DFT results

DFT-r2SCAN run on alpha-quartz SiO2 (P3221), interstitial C, net spin 1 μB at charge -1 and 0 μB at charge -2 (remark: this method missed its lab check) finished: ε(−/2−) − Ev = 6.01 eV, Ec − ε(−/2−) = 0.60 eV
transition-state theory on HSE06-D3(BJ)//r2SCAN+rVV10 run on a-Ta2O5 with an OH site density of 4.7 sites/nm², reaction O-H* + MoCl5 → O-MoCl4* + HCl at a full inhibitor layer of butanethiol (bound by BuSH + OH* → C4H9S* + H2O; 3.1 per nm²), less one molecule per cell,, 1.27 nm² cell, gas at 10 Pa (remark: not checked against measurements; from a constrained structure, not a true saddle; one patch of a glass that a learned potential made; the products lie above the transition state; the slab has a lower form; with estimated vibrations) finished: log10(net TOF / s⁻¹) at 250 °C, without competing reactions = 4.1, log10(net TOF / s⁻¹) at 400 °C, without competing reactions = 4.1, log10(net TOF / s⁻¹) at 550 °C, without competing reactions = 4.0